Simulation summary

N on C's site near the interface of nitrided SiO2 on the polar faces of 4H-SiC, 1.4 Å into the 4H-SiC from interface 1, the Si face, (0001), of 4H-SiC against nitrided SiO2 by HISS (remark: one site in one model; the same calculation in HSE06 missed its lab check) => (+1/-1) charge transition level above the VBM of 4H-SiC 3.55 eV
Si vacancy near the Al2O3/4H-SiC(0001) interface, 0.8 Å into the 4H-SiC from interface 1, the Si face, (0001), of 4H-SiC against Al2O3, at a site bonded to 3 C + 1 O by DFT-r2SCAN (remark: one site in one model; a metastable level in HSE06; the defect moves or rebonds away from this site; the same calculation in HSE06 missed its lab check) => (+2/+1) charge transition level above the VBM of 4H-SiC 1.54 eV